C2H10ClFeN6O3S2 [P-1, #2] was studied in r2SCAN+rVV10, where its total magnetic moment per atom equals 0.00 μB/atom.